Computed values

Li3BaTa4O12 [Im-3, cubic], v_O (q = 0), 40-atom supercell
functional: TM
DOS within ~0.4 eV of EF: 0.171 states/eV per atom